Computed values

Pnma Sn2S3(001) on P-3m1 CaMg2As2(0001) / r2SCAN+rVV10 with HSE06 band edges / valence-band edge of Sn2S3 above that of CaMg2As2 -0.79 eV / conduction-band edge of Sn2S3 above that of CaMg2As2 -1.40 eV
Ni(001) on AlF3(01−12) (rhombohedral trifluoride structure) / r2SCAN+rVV10 / interfacial distance 1.77 Å
trigonal CaCd2P2 (0001)/rhombohedral BaSnF6 (11-20) interface / r2SCAN+rVV10 with HSE06 band edges / valence-band edge of CaCd2P2 above that of BaSnF6 6.96 eV / conduction-band edge of CaCd2P2 above that of BaSnF6 0.83 eV
tetragonal CaMoO4 (001)/tetragonal ZnP2 (001) / r2SCAN+rVV10 / ideal work of separation 0.62 J m⁻² / shortest distance across the interface 2.11 Å / interfacial dipole shift -0.53 eV
L12-ordered CuAu3 (110)/cubic Na2S (111) / r2SCAN+rVV10 (remark: this method failed a lab check: work of separation) / ideal work of separation 1.16 J m⁻²
InAs0.625P0.375/In0.4375Ga0.5625As on InP(001) / HSE06+SOC / conduction-band edge of In0.4375Ga0.5625As above that of InAs0.625P0.375 -0.005 eV / valence-band edge of InAs0.625P0.375 above that of In0.4375Ga0.5625As -0.065 eV / computed band gap of InAs0.625P0.375 0.697 eV / computed band gap of In0.4375Ga0.5625As 0.627 eV
orthorhombic Nb5B6 (010)/cubic GaP (110) / r2SCAN+rVV10 / shortest distance across the interface 2.31 Å / interfacial dipole shift -0.97 eV
cubic CdS (110)/tetragonal AlInP2 (112) [zincblende (110)] interface, coincidence cell 2 / r2SCAN+rVV10 (remark: not checked against measurements) / valence-band edge of CdS above that of AlInP2 -0.69 eV / conduction-band edge of CdS above that of AlInP2 -0.98 eV